According to r²SCAN, a (010) slab of CoNiCu4 intermetallic [Cm] (7.4 Å film) (remark: doubtful) has a work function of 4.38 eV.